Simulation summary

TaNbMo2S8 in Pm, 1 + 1 superlattice by LDA → density of states N(E) averaged over approximately EF ± 0.4 eV 0.523 states/eV per atom
HfFeNi in P-4m2, tetragonal, superlattice with 2/2 periodicity by LDA → density of states N(E) averaged over approximately EF ± 0.4 eV 1.005 states/eV per atom, spin polarisation of the electronic states near the Fermi level -23.61 %, largest on-site spin moment 1.572 μ_B
NbWS2Te2 in P3m1, trigonal by r2SCAN+rVV10 (remark: doubtful) → density of states N(E) averaged over approximately EF ± 0.4 eV 0.432 states/eV per atom
HfZr in P-6m2, hexagonal, superlattice with 3/3 periodicity by PBEsol → density of states N(E) averaged over approximately EF ± 0.4 eV 1.020 states/eV per atom
NbWRe2P4 in Pmm2, orthorhombic, superlattice with 2/2 periodicity by revPBE → density of states N(E) averaged over approximately EF ± 0.4 eV 0.492 states/eV per atom
W6ReMo in P2/m, monoclinic, superlattice with 1/1 periodicity by PBEsol → density of states N(E) averaged over approximately EF ± 0.4 eV 0.619 states/eV per atom, GH 152.5 GPa, aggregate Young's modulus Y (VRH) 395.7 GPa
B2 CuPd in Pm-3m, 1 + 1 superlattice by vdW-DF-cx (remark: doubtful) → density of states N(E) averaged over approximately EF ± 0.4 eV 0.611 states/eV per atom
CuIr in P4/mmm, tetragonal, superlattice with 1/1 periodicity by r²SCAN → density of states N(E) averaged over approximately EF ± 0.4 eV 1.346 states/eV per atom
A15 Nb3Ge in Pm-3n by r²SCAN (remark: doubtful) → density of states N(E) averaged over approximately EF ± 0.4 eV 0.993 states/eV per atom
TiNbCuRuAl4 in P-4m2, tetragonal, superlattice with 2/2 periodicity by revPBE → density of states N(E) averaged over approximately EF ± 0.4 eV 0.664 states/eV per atom
AlInMnNi in P4mm, tetragonal, superlattice with 3/3 periodicity by PBE → density of states N(E) averaged over approximately EF ± 0.4 eV 0.585 states/eV per atom, spin polarisation of the electronic states near the Fermi level -14.05 %, largest on-site spin moment 3.179 μ_B
NiPdGe2 in P21/m, 1 + 1 superlattice by PBE → density of states N(E) averaged over approximately EF ± 0.4 eV 0.338 states/eV per atom
TiNbTa2Si8 in C222, 2 + 2 superlattice by r²SCAN → density of states N(E) averaged over approximately EF ± 0.4 eV 0.285 states/eV per atom
HfZrTi2Ge4 in Pmm2, orthorhombic, superlattice with 1/1 periodicity by PBE → density of states N(E) averaged over approximately EF ± 0.4 eV 0.537 states/eV per atom
Y2Al2SiGe in Amm2, orthorhombic, superlattice with 1/1 periodicity by rSCAN → density of states N(E) averaged over approximately EF ± 0.4 eV 0.270 states/eV per atom
Sc2NbVSi4 in Pm, 1 + 1 superlattice by TPSS → density of states N(E) averaged over approximately EF ± 0.4 eV 0.437 states/eV per atom